DFT results

Task: estimate the r²SCAN+rVV10 shifted to the HSE06 gap result for HgUBr3 [R-3].
Answer: calculated blueshift of the absorption onset from the bandgap 0.02 eV, threshold energy for direct absorption of 10 per micrometer 2.69 eV, 589 nm absorption coefficient due to k-conserving transitions 0.00 per μm and ideal solar cell efficiency for a 0.5 μm thick absorber with direct absorption only 11.3 %

Task: estimate the r²SCAN+rVV10 shifted to the HSE06 gap result for monoclinic rubidium copper gold sulfide (RbCuAu$_2$S$_2$) [C2/m, monoclinic].
Answer: calculated blueshift of the absorption onset from the bandgap 0.62 eV, threshold energy for direct absorption of 10 per micrometer 2.97 eV, 589 nm absorption coefficient due to k-conserving transitions 0.00 per μm and ideal solar cell efficiency for a 0.5 μm thick absorber with direct absorption only 7.6 %